r2SCAN+rVV10 gives YAlTe2 [Pm] an rms atomic displacement of yttrium per Cartesian direction at 0 K of 0.040 Å, an rms atomic displacement of aluminum per Cartesian direction at 0 K of 0.059 Å and an rms atomic displacement of tellurium per Cartesian direction at 0 K of 0.038 Å.